Computed values

SrAgSF [P4/nmm, tetragonal]
functional: r²SCAN, from the elastic constants
polycrystalline longitudinal sound velocity: 4.44 km/s
polycrystalline transverse sound velocity: 2.42 km/s
θ_D from the elastic constants C_ij: 300 K

ZnBe2O3 [Cmc21, orthorhombic]
functional: r²SCAN, from the elastic constants
polycrystalline longitudinal sound velocity: 8.80 km/s
polycrystalline transverse sound velocity: 4.98 km/s
θ_D from the elastic constants C_ij: 818 K